Simulation summary

The reaction Hf(NMe2)4 → Hf(NMe2)3* + NMe2* (Hf(NMe2)4 = tetrakis(dimethylamido)hafnium) at a full inhibitor layer of pyridine (bound by pyridine → C5H4N* + ½ H2; 4.6 per nm²) on bare molybdenum(110) (1.54 nm² surface unit cell) was studied in optB88-vdW//r²SCAN+rVV10 (remark: not checked against measurements; a higher saddle may lie on the way), where its E_TS relative to the separated reactants equals 3.04 eV, its activation barrier from the adsorbed state equals 3.92 eV and its increase in TS energy caused by the inhibitor, relative to the uninhibited surface, each at its best site equals 5.80 eV. Within optB88-vdW//r²SCAN+rVV10, the reaction MoO2Cl2 → MoO2Cl2* (between the inhibitors) at a full inhibitor layer of aniline (bound by aniline → C6H6N* + ½ H2; 4.5 per nm²) on bare TiN(100) slab (1.78 nm² surface unit cell) (remark: not checked against measurements; the top may be a constrained point on the way into the layer) is found to have an E_TS relative to the separated reactants of 0.67 eV. Within rev-vdW-DF2//r²SCAN+rVV10, the reaction N-H* + MoO2Cl2 → N-MoO2Cl* + HCl at a full inhibitor layer of 1,2,4-triazole (bound by triazole + NH2* → C2H2N3* + NH3; 3.4 per nm²), less one molecule per cell, on amorphous Si₃N₄ film surface with NH₂ and NH site densities of 4.3 and 4.3 nm⁻², respectively (1.16 nm² surface unit cell) (remark: not checked against measurements; its edge-sharing tetrahedra may be unusually reactive; one patch of a glass that a learned potential made; the slab has a lower form) is found to have an E_TS relative to the separated reactants of 0.40 eV, an activation barrier from the adsorbed state of 1.65 eV, a ΔE_r for forming the adsorbed products from the non-interacting reactants of 0.27 eV and an energy of the separated products relative to the separated reactants of 0.51 eV. Within HSE06-D3(BJ)//r²SCAN+rVV10, the reaction [C5H13O2Si]* + Mo(PhEt)2 → [C5H13O2Si]Mo(PhEt)* + PhEt (Mo(PhEt)2 = bis(ethylbenzene)molybdenum) at a full inhibitor layer of trimethoxy(propyl)silane (bound by Si(nPr)(OMe)3 + H* → SiC5H13O2* + CH4O; 2.8 per nm²), less one molecule per cell, on amorphous SiO₂ film surface with an areal OH density of 4.1/nm² (1.45 nm² surface unit cell) (remark: not checked against measurements; from a constrained structure, not a true saddle; one patch of a glass that a learned potential made; the constraint may raise the top; the slab has a lower form) is found to have an E_TS relative to the separated reactants of 1.93 eV and an activation barrier from the adsorbed state of 2.86 eV. Within optB88-vdW//r²SCAN+rVV10, the reaction HfCp2Cl2 → Hf(C5H5)2Cl* + Cl* (HfCp2Cl2 = dichlorobis(cyclopentadienyl)hafnium) at a full inhibitor layer of (dimethylamino)trimethylsilane (bound by SiMe3(NMe2) → SiC5H14N* + ½ H2; 1.9 per nm²), less one molecule per cell, on bare ruthenium(0001) (1.57 nm² surface unit cell) (remark: not checked against measurements; from a constrained structure, not a true saddle) is found to have an E_TS relative to the separated reactants of -1.23 eV, an activation barrier from the adsorbed state of 0.28 eV and an increase in TS energy caused by the inhibitor, relative to the uninhibited surface, each at its best site of 0.30 eV. The reaction RuCp2 → Ru(C5H5)* + C5H5* (RuCp2 = bis(cyclopentadienyl)ruthenium) on bare Pt(111) (1.07 nm² cell) was studied in r²SCAN+rVV10 (remark: this method missed its lab check on barriers; a higher saddle may lie on the way; its electronic state is in doubt), where its E_TS relative to the separated reactants equals -2.03 eV. Within r²SCAN+rVV10, the reaction Mo(NtBu)2(NMe2)2 → Mo(NtBu)2(NMe2)* + NMe2* (Mo(NtBu)2(NMe2)2 = bis(tert-butylimido)bis(dimethylamido)molybdenum) at a full inhibitor layer of (dimethylamino)trimethylsilane (bound by SiMe3(NMe2) → SiC5H14N* + ½ H2; 2.0 per nm²), less one molecule per cell, on bare tungsten(110) (1.48 nm² surface unit cell) (remark: not checked against measurements; an unconfirmed saddle; the inhibitors move aside, over an unknown barrier) is found to have an E_TS relative to the separated reactants of -3.09 eV, an activation barrier from the adsorbed state of 0.25 eV and an increase in TS energy caused by the inhibitor, relative to the uninhibited surface, each at its best site of 2.35 eV. The reaction O-H* + RuO4 → O* and (RuO4·H)* on model native oxide of Cu: Cu₂O(100), bridging OH coverage 5.6 per nm² (1.43 nm² surface unit cell) was studied in optB88-vdW//r²SCAN+rVV10 (remark: r2SCAN+rVV10 missed its lab check on barriers), where its E_TS relative to the separated reactants equals -1.02 eV. Within rev-vdW-DF2//r²SCAN+rVV10, the reaction O-H* + MoO2Cl2 → O-MoO2Cl* + HCl at a full inhibitor layer of 1,3-diisopropylimidazol-2-ylidene (bound by IiPr → IiPr*; 0.9 per nm²) on amorphous Al₂O₃ film surface with an areal OH density of 7.2/nm² (1.11 nm² surface unit cell) (remark: not checked against measurements; one patch of a glass that a learned potential made; the slab has a lower form) is found to have an E_TS relative to the separated reactants of -0.88 eV, an activation barrier from the adsorbed state of 0.69 eV, a ΔE_r for forming the adsorbed products from the non-interacting reactants of -1.60 eV and an energy of the separated products relative to the separated reactants of -0.95 eV. The reaction O-H* + HfCl4 → O-HfCl3* + HCl at a full inhibitor layer of HCOOH (bound by HCOOH + OH* → CHO2* + H2O; 6.7 per nm²), less one molecule per cell, on amorphous HfO₂ film surface with an areal OH density of 6.7/nm² (1.19 nm² surface unit cell) was studied in rev-vdW-DF2//r²SCAN+rVV10 (remark: not checked against measurements; from a constrained structure, not a true saddle; one patch of a glass that a learned potential made), where its E_TS relative to the separated reactants equals 1.27 eV, its activation barrier from the adsorbed state equals 2.36 eV and its increase in TS energy caused by the inhibitor, relative to the uninhibited surface, each at its best site equals 2.59 eV. Within HSE06-D3(BJ)//r²SCAN+rVV10 with a ωB97M-V cluster correction, the reaction SiH3(g) + H* → SiH4(g) (abstraction by a radical) at a surface Si atom at a step's edge on stepped H-covered Si(001)-(2×1) with SB steps of the nonrebonded type (surface cell area 4.73 nm²) (remark: r2SCAN+rVV10 missed its lab check on barriers; a barrierless path may exist) is found to have an E_TS relative to separated reactants of -0.15 eV and a backward barrier from the adsorbed products of 0.72 eV. The reaction [C2H5O]* + MoO2Cl2 → Cl* + [C2H5O]MoO2Cl at a full inhibitor layer of ethanol (bound by EtOH → C2H5O* + H*; 5.1 per nm²) on bare C54 TiSi₂(001) surface (1.57 nm² surface unit cell) was studied in rev-vdW-DF2//r²SCAN+rVV10 (remark: not checked against measurements; from a constrained structure, not a true saddle; the slab has a lower form; the top may be a constrained point on the way into the layer), where its E_TS relative to the separated reactants equals 0.05 eV and its activation barrier from the adsorbed state equals 0.59 eV. The reaction [C4H9S]* + HfCp(NMe2)3 → NMe2* + [C4H9S]Hf(C5H5)(NMe2)2* (HfCp(NMe2)3 = (cyclopentadienyl)tris(dimethylamido)hafnium) at a full inhibitor layer of diethyl sulfide (bound by Et2S → C4H9S* + ½ H2; 2.7 per nm²), less one molecule per cell, on bare Cu(111) (1.48 nm² cell) was studied in r²SCAN+rVV10 (remark: not checked against measurements; an unconfirmed saddle), where its E_TS relative to the separated reactants equals 1.01 eV and its activation barrier from the adsorbed state equals 2.00 eV.